Calculated properties

crystal & symmetry & method & remark & formation energy per atom [eV/atom] \\
\hline
AlW$_{4}$Ta$_{5}$ & P4/mmm, tetragonal & r2SCAN+D3(BJ)-ATM & - & -0.13 \\
Cd$_{4}$Ba$_{3}$Ge$_{2}$ & C2/m, monoclinic & r2SCAN & - & -0.49 \\
PdAg$_{8}$ & P$\bar{3}$m1, trigonal & SevenNet-l3i5 (machine-learned potential) & - & 0.00 \\
Zn$_{2}$CdSe$_{3}$ & P3m1, trigonal & HSE06 & - & -0.81 \\
InCu$_{2}$AgCo$_{2}$ & P$\bar{6}$m2, hexagonal & r2SCAN & - & 0.32 \\
SnPbS2 & Pmmm & PET-OMat-S (machine-learned potential) & - & -0.49 \\
EuPt & Cmcm & r2SCAN & doubtful: it includes the strain energy of another functional's geometry & -1.07 \\
Co$_{7}$Ti & Fm$\bar{3}$m, cubic & optB86b-vdW & doubtful: it includes the strain energy of another functional's geometry & -0.08 \\
PdCaGe & P2$_{1}$/c, monoclinic & r2SCAN & - & -0.82 \\
PtIrGeSi & Pm & SevenNet-0 (machine-learned potential) & - & -0.59 \\
BeNaAs & P4/nmm, tetragonal & r2SCAN & - & -0.52 \\
Rh$_{6}$TiHf$_{3}$Y$_{2}$ & I4mm, tetragonal & r2SCAN & - & -0.91 \\